First-principles data

HSE06+D3 predicts that COS in R3m has a computed direct band gap of 6.371 eV, a Hill shear modulus of 2.65 GPa, a Young's modulus E in the Hill approximation of 6.73 GPa, a C11 of 7.78 GPa, a C12 of 3.43 GPa and a C13 of 0.66 GPa.

hybrid DFT (HSE06) gives rhombohedral NiGeO3 in R-3 (lattice parameters set to NiTiO3 values) (remark: doubtful: two programs disagree under PBEsol) a computed direct band gap of 4.560 eV.

optB86b-vdW predicts that C18H8B2N4O4 in P-1 (at 3 GPa) has a computed direct band gap of 0.802 eV.

hybrid DFT (HSE06) predicts that monoclinic Bi2Si2O7 in C2/m ((001) plane strained biaxially by -0.5%) has a computed direct band gap of 3.627 eV, a directionally averaged hole effective mass (harmonic mean) of 0.868 m_0, a total energy per atom referenced to zero strain of 0.465 meV atom⁻¹ and an average in-plane normal stress (+ tensile, − compressive) of -0.857 GPa.

DFT (PBEsol) predicts that trigonal Sr3Ga3Ge2TaO14 in P321 ((0001) plane strained biaxially by +2%) has a computed direct band gap of 3.511 eV.

evGW0@r2SCAN gives trigonal ZrLiCsF6 in P312 ((0001) plane strained biaxially by -1.5%) a computed direct band gap of 11.05 eV.

RS-DDH predicts that tetragonal BaCs2F4 in I4/mmm has a computed direct band gap of 9.445 eV.

PBE0-1/3 predicts that monoclinic Ag5LaS4 in C2/m has a computed direct band gap of 2.442 eV.